Calculated properties

Crystal & Space group & System & Method & Calculated energy gap [eV] \\
\hline
(11$\bar{2}$0) CuPt-ordered In$_2$PAs surface & - & thickness t = 8.4 Å & revPBE & 1.2 \\
(001) PtSnS surface & #198 & thickness t = 12.2 Å & HSE06 hybrid DFT & 0.4 \\